Simulation summary

Q: What does GFN1-xTB (tight binding) give for tetragonal In5P4Sb (space group I-4m2) (under biaxial strain of -2% in the (001) plane) (remark: without LO-TO splitting)?
A: The highest-frequency Γ mode without LO–TO splitting is 357 1/cm.

Q: What does DFT-r2SCAN give for trigonal InAl5P6 (space group P3m1) (remark: without LO-TO splitting)?
A: The highest-frequency Γ mode without LO–TO splitting is 479 1/cm.

Task: estimate the DFT-PBEsol result for orthorhombic Fe5Co (space group Cmmm) (constrained to the Fe5Ir lattice) (remark: without LO-TO splitting).
Answer: highest-frequency Γ mode without LO–TO splitting 285 1/cm

Q: What does DFT-PBEsol give for K2TlVSe4 (space group I-42m) (at 0.5 GPa) (remark: without LO-TO splitting)?
A: The highest-frequency Γ mode without LO–TO splitting is 374 1/cm.

Q: What does DFT-PBEsol give for NiAgPb4 (space group P4/mmm) (remark: without LO-TO splitting)?
A: The highest-frequency Γ mode without LO–TO splitting is 123 1/cm.

Task: estimate the r2SCAN+D3(BJ)-ATM result for hexagonal RbCaAt3 (space group P63/mmc) (remark: without LO-TO splitting).
Answer: highest-frequency Γ mode without LO–TO splitting 233 1/cm

Q: What does DFT-PBEsol give for hexagonal Na3Sb (space group P63/mmc) (at 2 GPa) (remark: without LO-TO splitting)?
A: The highest-frequency Γ mode without LO–TO splitting is 213 1/cm.

Task: estimate the DFT-PBEsol result for MgTlAsCl6 (space group P312) (on the lattice of MgTlSbCl6) (remark: without LO-TO splitting).
Answer: highest-frequency Γ mode without LO–TO splitting 281 1/cm

Task: estimate the SevenNet-0 (machine-learned potential) result for orthorhombic AlPt2In (space group Cmcm) (remark: without LO-TO splitting).
Answer: highest-frequency Γ mode without LO–TO splitting 331 1/cm

Task: estimate the DFT-PBEsol result for monoclinic SrSi4O9 (space group C2) (remark: without LO-TO splitting).
Answer: highest-frequency Γ mode without LO–TO splitting 1014 1/cm

Q: What does SevenNet-0 (machine-learned potential) give for tetragonal Ag2ZnPbS4 (space group I-4) (remark: without LO-TO splitting)?
A: The highest-frequency Γ mode without LO–TO splitting is 264 1/cm.

Task: estimate the r2SCAN+D3(BJ)-ATM result for SrInO6I (space group P312) (on the lattice of RaInO6I) (remark: without LO-TO splitting).
Answer: highest-frequency Γ mode without LO–TO splitting 654 1/cm